{"compound": "EuZnH4", "space_group": "Pnma", "system": "151Eu Mössbauer spectrum", "method": "DFT (r2SCAN)", "Eu isomer shift relative to EuF3 [mm/s]": -12.6, "Eu Mössbauer quadrupole coupling constant e²qQ [mm/s]": 7.40, "zz component of the Eu electric-field-gradient tensor in its principal axis system [×10²¹ V/m²]": 5.89, "ηQ(Eu)": 0.41}
{"compound": "Eu(SO4)Cl", "space_group": "#14", "system": "Eu-151 Mossbauer data", "method": "DFT (r2SCAN)", "Eu isomer shift relative to EuF3 [mm/s]": -1.4}
{"compound": "SrEu2SbI3", "space_group": "P4/mmm", "system": "151Eu Mössbauer spectrum", "method": "r2SCAN+rVV10", "Eu isomer shift relative to EuF3 [mm/s]": -12.8, "Eu Mössbauer quadrupole coupling constant e²qQ [mm/s]": -19.34, "zz component of the Eu electric-field-gradient tensor in its principal axis system [×10²¹ V/m²]": -15.4, "ηQ(Eu)": 0.03}
{"compound": "orthorhombic EuNbO3", "system": "Eu-151 Mossbauer data", "method": "DFT (r2SCAN)", "Eu isomer shift relative to EuF3 [mm/s]": -13.2, "Eu Mössbauer quadrupole coupling constant e²qQ [mm/s]": -7.91, "zz component of the Eu electric-field-gradient tensor in its principal axis system [×10²¹ V/m²]": -6.30, "ηQ(Eu)": 0.48}
{"compound": "europium chromium oxide Eu2CrO3", "space_group": "#71", "system": "Eu-151 Mossbauer data", "method": "DFT (r2SCAN)", "Eu isomer shift relative to EuF3 [mm/s]": -9.0, "Eu Mössbauer quadrupole coupling constant e²qQ [mm/s]": -5.29, "zz component of the Eu electric-field-gradient tensor in its principal axis system [×10²¹ V/m²]": -4.21, "ηQ(Eu)": 0.50}
{"compound": "RbEu(SO4)2", "space_group": "#15", "system": "Eu-151 Mossbauer data", "method": "DFT (r2SCAN)", "Eu isomer shift relative to EuF3 [mm/s]": 0.1}
{"compound": "strontium europium vanadium oxide SrEu2V2O8", "space_group": "#166", "system": "Eu-151 Mossbauer data", "method": "DFT (r2SCAN)", "Eu isomer shift relative to EuF3 [mm/s]": -11.7, "Eu Mössbauer quadrupole coupling constant e²qQ [mm/s]": -31.20, "zz component of the Eu electric-field-gradient tensor in its principal axis system [×10²¹ V/m²]": -24.8, "ηQ(Eu)": 0.00}
{"compound": "calcium europium iodide CaEuI4", "space_group": "#10", "system": "Eu-151 Mossbauer data", "method": "r2SCAN+rVV10", "Eu isomer shift relative to EuF3 [mm/s]": -13.2, "Eu Mössbauer quadrupole coupling constant e²qQ [mm/s]": 2.57, "zz component of the Eu electric-field-gradient tensor in its principal axis system [×10²¹ V/m²]": 2.04, "ηQ(Eu)": 0.72}
{"compound": "skutterudite EuPt4Ge12", "system": "Eu-151 Mossbauer data", "method": "DFT (r2SCAN)", "Eu isomer shift relative to EuF3 [mm/s]": -11.3, "Eu Mössbauer quadrupole coupling constant e²qQ [mm/s]": -0.09}
{"compound": "filled skutterudite EuOs4Sb12", "system": "Eu-151 Mossbauer data", "method": "r2SCAN+rVV10", "Eu isomer shift relative to EuF3 [mm/s]": -12.0, "Eu Mössbauer quadrupole coupling constant e²qQ [mm/s]": 0.00}
{"compound": "Eu2SI2", "space_group": "R-3m", "system": "151Eu Mössbauer spectrum", "method": "r2SCAN+rVV10", "Eu isomer shift relative to EuF3 [mm/s]": -11.7, "Eu Mössbauer quadrupole coupling constant e²qQ [mm/s]": 0.42, "zz component of the Eu electric-field-gradient tensor in its principal axis system [×10²¹ V/m²]": 0.33, "ηQ(Eu)": 0.00}
{"compound": "Eu(BF4)2", "space_group": "#12", "system": "Eu-151 Mossbauer data", "method": "DFT (r2SCAN)", "Eu isomer shift relative to EuF3 [mm/s]": -17.1, "Eu Mössbauer quadrupole coupling constant e²qQ [mm/s]": -17.20, "zz component of the Eu electric-field-gradient tensor in its principal axis system [×10²¹ V/m²]": -13.7, "ηQ(Eu)": 0.71}